Computed values

Within HSE06@PBE, tetragonal zirconium dioxide is found to have a calculated smallest direct gap of 6.224 eV. In the lab, ZrO2 (tetragonal, P42/nmc) shows a smallest direct gap of 5.87 eV (film, nanostructure, 5 nm layers in Al2O3 nanolaminate, Al2O3 absorption subtracted, optical transmission and reflection).